Compound	Space group	Case	Functional	Remark	Result
Al4Co3Ni3Ta2	I4/mmm	-	HSE12s	-	calculated band gap 0.00 eV
V2W3N5	Cm	neutral N vacancy (site 4 of 5), 30-atom cell, from the pure elements	HSE06	doubtful: it includes the strain energy of another functional's geometry	formation energy 0.38 eV
CaLaCo4As4	P4/mmm	(101) surface, 3.7 Å film	HSE06	doubtful: it includes the strain energy of another functional's geometry	surface energy 0.79 J/m²
TiNb2TaC4	P4/mmm	neutral C vacancy (next to 2 Nb, 2 Ta and 2 Ti), 32-atom cell, from the pure elements	r2SCAN	doubtful	formation energy 0.60 eV
RhTeBr	-	S substituting for Br in a sheet, 1 in 12	PBEsol	-	electron affinity 4.92 eV
AgMg6Pt5	-	film, in (001) orientation,, about 14 Å thick ({101} on the underlying tetragonal axes), with Zn for the outermost Mg	PBEsol	-	density of states within about 0.2 eV of the Fermi level 0.288 states/eV per atom
BaCu4P2	R-3m	-	r2SCAN+SOC	-	density of states within about 0.4 eV of the Fermi level 0.242 states/eV per atom
C2Mo3N2Ti	P-6m2	neutral missing molybdenum atom (next to 6 N), 32-atom cell	PBEsol	-	density of states within about 0.4 eV of the Fermi level 0.630 states/eV per atom
F5K2Mn	P4/mmm	-	HSE06	not the ground state; doubtful: two programs disagree under PBEsol	elastic constant C33 95.98 GPa; Poisson's ratio (Hill average) 0.336
PdRh2Y5	Fmmm	neutral rhodium self-interstitial, 32-atom cell, from the pure elements	PET-OMat-S (machine-learned potential)	-	formation energy -0.39 eV
Al5Co4Si (010)	C2/m	5.9 Å film	PBEsol	-	calculated band gap 0.00 eV
Co4Ni5	I4/mmm	(100) surface, 11.0 Å film	HSE06	-	calculated band gap 0.00 eV
ordered Rb0.25K0.75CO	Amm2	-	SevenNet-0 (machine-learned potential)	-	highest zone-centre vibration of the computed cell 2253 cm⁻¹
InSn3	I4/mmm	-	v2-sregTM	-	density of states within about 0.2 eV of the Fermi level 0.484 states/eV per atom; mean Fermi velocity 12.38 10⁵ m/s
AlFeN2V6	Amm2	-	r2SCAN	-	bulk modulus 226 GPa
AlAu2CaGa (100)	P4/nmm	6.5 Å film	rev-vdW-DF2	doubtful: it includes the strain energy of another functional's geometry	surface energy 1.06 J/m²
LaSnSbO6	P312	(11-20) surface, 8.0 Å film	PBEsol	-	ionization energy 6.90 eV
Mg2La3In	P4/mmm	(110) surface, 8.3 Å film	r2SCAN+rVV10	-	work function 3.35 eV
OSrTeZn (100)	Cmc2_1	10.6 Å film	PBEsol	-	ionization energy 4.86 eV
InMg2N (11-20)	R-3m	4.8 Å film	r2SCAN	-	mean distance to the nearest neighbour 2.322 Å; distance between the film's outermost nuclei 3.394 Å; shortest distance between two atoms 1.983 Å
AsP2Ta3	P-6m2	sulfur substitutional on phosphorus, 1 in 8	LDA	doubtful: it includes the strain energy of another functional's geometry	substitution energy -0.40 eV
TiRuP	P-62m	(10-10) surface, 5.4 Å film	PBEsol	-	density of states within about 0.2 eV of the Fermi level 1.055 states/eV per atom
ordered Zn0.5Cd0.5O	Cm	-	r2SCAN	-	bulk modulus 127 GPa
AsNiZn	F-43m	indium substitutional on zinc, 1 in 8	r2SCAN+rVV10	-	substitution energy 0.31 eV